1. UNi3Pt2 [Imm2]: HISS (remark: doubtful: the cells may be in different spin or electronic states, so their differences needn't come from the stated change) electronic density of states near the Fermi level (within about 0.4 eV) 0.648 states/eV per atom
2. Pd7ZnSb2As2 [C2/m], point defect In_Zn, on 1 of 4 sublattice sites: GGA-PBEsol electronic density of states near the Fermi level (within about 0.4 eV) 0.439 states/eV per atom
3. anti-ThCr2Si2-type La2BiO2, point defect Ta_Bi, on 1 of 5 sublattice sites: vdW-DF-cx electronic density of states near the Fermi level (within about 0.4 eV) 0.380 states/eV per atom
4. TaAlCo4 [F-43m]: WC electronic density of states near the Fermi level (within about 0.4 eV) 1.278 states/eV per atom
5. Ba4Pd3 [I-43d], point defect Au_Pd, on 1 of 12 sublattice sites: GGA-PBEsol electronic density of states near the Fermi level (within about 0.4 eV) 0.555 states/eV per atom
6. BaPdP [P2_13], point defect Pd_P^×, 24-atom simulation cell: HSE06 hybrid DFT electronic density of states near the Fermi level (within about 0.4 eV) 0.346 states/eV per atom
7. BaPtGaSn2 [I4mm]: GGA-PBEsol electronic density of states near the Fermi level (within about 0.4 eV) 0.360 states/eV per atom
8. Sn3Si4C3 [Cm]: HISS electronic density of states near the Fermi level (within about 0.4 eV) 0.130 states/eV per atom
9. Sc2Ti2BiSb [I4mm], point defect Pb_Sb, on 1 of 5 sublattice sites: SG4 electronic density of states near the Fermi level (within about 0.4 eV) 1.129 states/eV per atom
10. Hf4FePt [P4/mcc], point defect Al_Fe, on 1 of 4 sublattice sites: HISS electronic density of states near the Fermi level (within about 0.4 eV) 0.699 states/eV per atom
11. LaZr2CrN4 [P21/m]: r2SCAN meta-GGA electronic density of states near the Fermi level (within about 0.4 eV) 0.445 states/eV per atom
12. Pd6CuZn2 [Fmmm], point defect Cu_Pd^× (next to 2 Cu, 8 Pd and 2 Zn), 27-atom simulation cell: r2SCAN meta-GGA electronic density of states near the Fermi level (within about 0.4 eV) 0.473 states/eV per atom